Calculated properties

* Pt5Ni4 (I4/mmm), (110) surface, 11.3 Å film: r2SCAN meta-GGA work function 5.35 eV
* Co₁₆FeMo (C2/m): EAM (force field) shear modulus (Hill average) 49.10 GPa, Young's modulus (Hill average) 134.1 GPa, highest zone-centre vibration of the computed cell 306.5 cm⁻¹, energy of mixing from FeCo8 and MoCo8 in the I4/mmm structure 1.143 meV/atom, Poisson's ratio (Hill average) 0.366, longitudinal speed of sound in a polycrystal 5.123 km/s
* AsPdY(11-20) surface (P6₃mc), 4.3 Å thick film: GGA-PBEsol surface energy 1.28 J/m²
* BaLuAuTe3 (Cmcm): GGA-PBEsol hole mass (harmonic mean over directions) 0.244 m_e, shear modulus (Hill average) 18.75 GPa, Young's modulus (Hill average) 49.04 GPa, highest zone-centre vibration of the computed cell 138.2 cm⁻¹, Poisson's ratio (Hill average) 0.308, longitudinal speed of sound in a polycrystal 2.865 km/s
* ordered W₁.₅Mo₁.₅Pt (P4mm), titanium at the tungsten position (Ti_{W}) (next to 2 Mo, 4 Pt and 6 W), substitution level 1/12: GGA-PBEsol density of states within about 0.4 eV of the Fermi level 0.846 states/eV per atom
* Mn3Co2 (C2/m), (001) surface, 11.6 Å film: GGA-PBEsol (remark: doubtful) net moment 0.53 μB per atom
* Ni2Al5, (001) film, about 10 Å thick, with Ti for the outermost Al: HSE06 hybrid DFT density of states within about 0.2 eV of the Fermi level 0.379 states/eV per atom
* Al₃GaIn₆P₁₀ (C2): r2SCAN meta-GGA hole mass (harmonic mean over directions) 0.258 m_e, energy of mixing from In3Ga2P5 and In3Al2P5 in the I-4m2 structure 0.670 meV/atom
* GaNiV₄(010) surface (Cmmm), 18.6 Å thick film: HSE12 work function 4.56 eV
* Co4Ni5 (I4/mmm): DFT-LDA (remark: doubtful: it includes the strain energy of another functional's geometry) energy of formation 0.02 eV per atom
* Se₆SnVZr (Cm), 2D form, number of layers: 2: DFT-LDA (remark: doubtful) spin polarisation near the Fermi level 52.87 %
* TbGa2 (P6/mmm): GGA-PBEsol density of states within about 0.2 eV of the Fermi level 2.727 states/eV per atom, mean Fermi velocity 1.021 10⁵ m/s, spin polarisation near the Fermi level -84.29 %, largest spin moment on one atom 5.937 μB
* Mg8Pt2Ni (C2/m), (110) surface, 8.5 Å film: r2SCAN meta-GGA density of states within about 0.2 eV of the Fermi level 0.401 states/eV per atom
* PbSe₂Sn (P-1), phosphorus at the selenium position (P_{Se}) (next to 2 Pb and 4 Sn), substitution level 1/12: WC (remark: doubtful: it includes the strain energy of another functional's geometry) substitution energy 1.29 eV
* Rb2MgHF3 (Immm): GGA-PBEsol hole mass (harmonic mean over directions) 2.126 m_e, shear modulus (Hill average) 20.61 GPa, Young's modulus (Hill average) 52.33 GPa, Poisson's ratio (Hill average) 0.270, longitudinal speed of sound in a polycrystal 4.193 km/s
* Nb₇Ti (I4/mmm): optPBE-vdW density of states within about 0.4 eV of the Fermi level 1.536 states/eV per atom
* MgHfNiZn (F-43m), (110) surface, 11.1 Å film: r²SCAN+rVV10 surface energy 1.82 J/m²
* ZrMoN2 (P31m): r2SCAN meta-GGA volume 11.7 Å³ per atom
* Ga5AlN6 (Pm): HSE06 hybrid DFT computed widest gap near the Fermi level 3.338 eV, computed gap between filled and empty levels 3.338 eV
* F₆Rb₂Tc (P-3m1): r²SCAN+D3(BJ) (remark: doubtful: the average over energy may be far from the value at the Fermi level itself, and can even change the other way) density of states within about 0.4 eV of the Fermi level 0.928 states/eV per atom
* PtSiZr (Pnma): PET-OMat-S (machine-learned potential) energy of formation -1.17 eV per atom
* As₂Au₄Ba(100) surface (C2/m), 8.0 Å thick film: r2SCAN meta-GGA surface energy 0.36 J/m²
* MoSe₃TeTi (P3m1), arsenic at the selenium position (As_{Se}) (site 2 of 3), substitution level 1/12: r²SCAN+rVV10 lattice constant a 3.470 Å, lattice constant c 12.95 Å, mean distance from the doped site to its 3 nearest neighbours 2.511 Å, change in volume per atom -0.400 %
* NbTa₂ (I4/mmm): r²SCAN+SOC (remark: doubtful: it includes the strain energy of another functional's geometry) energy of formation 0.00 eV per atom
* Pd₂SbSn₄(0001) surface (R-3m), 9.5 Å thick film: r²SCAN+SOC work function 4.27 eV
* IrMgScZr (F-43m): GGA-PBEsol lowest optical phonon at the zone centre (negative if imaginary) 94.96 cm⁻¹
* Sr2MgPt2Sn3 (Cm): r²SCAN+SOC (remark: doubtful: it includes the strain energy of another functional's geometry) energy of formation -0.79 eV per atom
* AlC₂Zr₃ MAX phase, gallium at the aluminum position (Ga_{Al}), substitution level 1/6: GGA-PBEsol substitution energy -0.32 eV
* Ge₃SeSn₂Te₄ (Cm), neutral tellurium on the germanium site (Te_{Ge}) (site 2 of 3), 30-atom supercell, elemental reference states: r²SCAN+rVV10 defect formation energy 1.17 eV
* CoIr₂Ru(100) surface (I4/mmm), 7.5 Å thick film: HSE06 hybrid DFT (remark: doubtful) work function 5.11 eV
* Ti4Mn16Al3Ga (P-43m): r2SCAN meta-GGA density of states within about 0.4 eV of the Fermi level 1.151 states/eV per atom, energy of mixing from TiMn4Al and TiMn4Ga in the F-43m structure -0.480 meV/atom
* Al₈CuRh₂(010) surface (C2/m), 6.8 Å thick film: DFT-LDA (remark: doubtful: it includes the strain energy of another functional's geometry) surface energy 1.37 J/m²